First-principles data

Ge-H cleavage, GeH(SiH3)2-H cluster for SiGe, OH⁻ with N(CH3)4⁺, aqueous, explicit solvation by 3 extra waters, 1 molar etchant in preassociated form, direct channel, not via an adduct
functional: B3LYP-D4/C-PCM
remark: this method missed its lab check; rough, as its top isn't a saddle; ωB97M-V's barriers for Ge and SiGe are far above those from measured etch rates
free energy rise between the two structures that determine the ωB97M-V barrier (25 °C): 147.7 kJ/mol

the aqueous oxidation of the Si-H bond of SiH(SiH3)(OH)-H (a cluster model of silicon) by HO2⁻, 3 further explicit waters, etchant at 1 mol/L, multistep oxidation
functional: B3LYP-D4/C-PCM
remark: this method missed its lab check
free energy rise between the two structures that determine the ωB97M-V barrier (25 °C): 59.9 kJ/mol

Y–O bond cleavage in YF2(H2O)-OY(OH)2(H2O) (a cluster model of Y2O3) by F⁻ in aqueous solution, 1 M etchant, 3 more waters treated explicitly, bond from the metal to the incoming group forms first
functional: B3LYP-D4/C-PCM
remark: this method missed its lab check; the metal has fewer neighbors than in many solids, so may react far more easily than its film; the metal may hold too few waters; ωB97M-V's barriers on metals are below measured ones; forms with a further bridge, which can be much lower, were left out
free energy rise between the two structures that determine the ωB97M-V barrier (25 °C): 36.6 kJ/mol

Sn–N bond-breaking step in wet etching of surface-oxidized tin nitride by aqueous HF with H3O⁺ (Sn(OH)3-NHSn(OH)3 cluster), reactants plus 3 explicit H2O, preformed etchant complex conc. 1 M, incoming group attaches to the metal first
functional: B3LYP-D4/C-PCM
remark: this method missed its lab check; the metal has fewer neighbors than in many solids, so may react far more easily than its film; the metal may hold too few waters; ωB97M-V's barriers on metals are below measured ones; forms with a further bridge, which can be much lower, were left out
free energy rise between the two structures that determine the ωB97M-V barrier (25 °C): 80.9 kJ/mol

aqueous oxidation of the Si-Si bond of SiH2(NH2)-SiH3 (a cluster model of silicon-rich nitride) by HO2⁻, with 3 extra water molecules treated explicitly, 1 mol L⁻¹ etchant, oxidation via a multistep mechanism
functional: B3LYP-D4/C-PCM
remark: this method missed its lab check; probably overstates the barrier, as another protonated group would leave first
free energy rise between the two structures that determine the ωB97M-V barrier (25 °C): 39.9 kJ/mol

the aqueous cleavage of the Si-O bond of Si(CH3)2(OH)-OSi(OH)3 (a cluster model of a low-k organosilicate) by F⁻ with NH4⁺, 3 further explicit waters, etchant at 1 mol/L, its parts already together, associative path
functional: B3LYP-D4/C-PCM
remark: this method missed its lab check
free energy rise between the two structures that determine the ωB97M-V barrier (25 °C): 66.5 kJ/mol

aqueous Si-Ge scission with HF as the etching species (SiH2(GeH3)-GeH3 cluster for SiGe), with 6 extra explicit water molecules and 1 M etchant, via an associative route
functional: B3LYP-D4/C-PCM
remark: this method missed its lab check; rough, as its top isn't a saddle; ωB97M-V's barriers for Ge and SiGe are far above those from measured etch rates
free energy rise between the two structures that determine the ωB97M-V barrier (25 °C): 110.8 kJ/mol

aqueous Si-O scission with HF as the etching species (Si(OH)3-OSi(OH)3 cluster for SiO2), with 4 extra explicit water molecules and 1 M etchant, via an associative route
functional: B3LYP-D4/C-PCM
remark: this method missed its lab check
free energy rise between the two structures that determine the ωB97M-V barrier (25 °C): 46.9 kJ/mol

Si-H bond oxidation by aqueous peracetic acid (Si cluster model SiH(SiH3)F-H), with 3 extra water molecules treated explicitly, 1 mol L⁻¹ etchant, oxidation via a multistep mechanism
functional: B3LYP-D4/C-PCM
remark: this method missed its lab check
free energy rise between the two structures that determine the ωB97M-V barrier (25 °C): 71.1 kJ/mol

the aqueous cleavage of the Si-O bond of Si(OH)3-OH by HF2⁻, 4 further explicit waters, etchant at 1 mol/L, associative path
functional: B3LYP-D4/C-PCM
remark: this method missed its lab check
free energy rise between the two structures that determine the ωB97M-V barrier (25 °C): 53.3 kJ/mol